Computed values

With PBEsol, we obtain for IrO2 (P42/mnm) (-0.75% biaxial strain in the (100) plane) a c lattice constant of 3.130 angstrom, a mass density of 11.86 g/cm3, a mean nearest-neighbour distance of 1.951 angstrom, a minimum distance from Ir to its nearest neighbors of 1.951 angstrom, a maximum first-shell Ir–neighbour separation r_max of 1.982 angstrom and a strain along the (100) plane normal of 1.111 %. As measured, unstrained IrO2 (rutile, P42/mnm) has a = 4.49, c = 3.14 Å. As measured, unstrained IrO2 (tetragonal, P42/mnm) has a density of 11.7 g/cm³ (298 K).
Calculations on AlH3 (#167) (under biaxial strain of +2% in the (10-10) plane) with PBEsol yield a c lattice constant of 11.98 angstrom, a mass density of 1.525 g/cm3, a mean nearest-neighbour distance of 1.728 angstrom, a minimum distance from Al to its nearest neighbors of 1.726 angstrom, a maximum first-shell Al–neighbour separation r_max of 1.736 angstrom and a strain along the (10-10) plane normal of -0.311 %. Experimentally, unstrained AlH3 (hexagonal, R-3c) has c = 11.81 Å. Experimentally, unstrained AlH3 (α, R-3c) has a density of 1.477 g/cm³.
With PBEsol, we obtain for hcp Re (#194) (under biaxial strain of +1.5% in the (10-10) plane) a c lattice constant of 4.509 angstrom, a mass density of 20.85 g/cm3, a mean nearest-neighbour distance of 2.738 angstrom, a minimum distance from Re to its nearest neighbors of 2.738 angstrom, a maximum first-shell Re–neighbour separation r_max of 2.792 angstrom and a strain along the (10-10) plane normal of -1.115 %. Experiment gives unstrained Re (hcp, P63/mmc) a = 2.761, c = 4.458 Å (X-ray diffraction). Experiment gives unstrained Re (hexagonal, P63/mmc) a density of 21 g/cm³ (293.15 K).
With PBEsol, we obtain for tetragonal O3PbTi (remark: doubtful) a c lattice constant of 4.190 angstrom. In the lab, it shows a = 3.902, c = 4.147 Å (tetragonal).